Task: estimate the r2SCAN result for the Ga₂BaSi₂ (100) surface (Cmcm) (4.3 Å thin film).
Answer: average nearest-neighbor distance 2.582 angstrom, slab thickness between the outermost nuclei 2.626 angstrom and minimum distance between any two atoms 2.390 angstrom

Task: estimate the r2SCAN result for a germanium dopant on a thallium site in CoTlF₆ (R3̄) (on 1 of 4 sublattice sites) (remark: doubtful: the run may have ended in a false, metastable or unconverged electronic or spin state).
Answer: density of states within about 0.4 eV of the Fermi energy 0.218 states/eV per atom, spin polarization near the Fermi level -99.96 % and maximum local spin moment 3.086 μ_B

Task: estimate the PBEsol result for FeVTa₆ (I4/mmm).
Answer: elastic constant C33 310.4 GPa, elastic constant C44 58.03 GPa, VRH Poisson's ratio 0.364, polycrystalline longitudinal sound velocity 4.415 km s⁻¹, vt (polycrystal) 2.040 km s⁻¹ and Debye temperature ΘD from the average sound velocity 271.2 K

Task: estimate the HSE06 result for the Si-I (311) surface (16.4 Å layer with hydrogen surface passivation).
Answer: VBM depth below vacuum 5.15 eV

Task: estimate the MEAM (force field) result for Pt₂Co (I4₁/amd).
Answer: cell volume per atom 14.1 Å³ per atom

Task: estimate the HSE06 result for the Ga₄AgCa (110) surface (C2/m) (10.2 Å thin film).
Answer: density of states within about 0.2 eV of the Fermi energy 0.305 states/eV per atom

Task: estimate the r2SCAN result for a lead dopant on a molybdenum site in ordered W₀.₇₅Mo₀.₂₅ (C2/m) (on 1 of 8 sublattice sites).
Answer: density of states within about 0.4 eV of the Fermi energy 0.435 states/eV per atom

Task: estimate the r2SCAN result for W₆V₇ (R3̄m).
Answer: cell length a 4.926 angstrom, length of lattice vector c 26.90 angstrom, density 12.86 g/cm3, average nearest-neighbor distance 2.553 angstrom and minimum distance between any two atoms 2.435 angstrom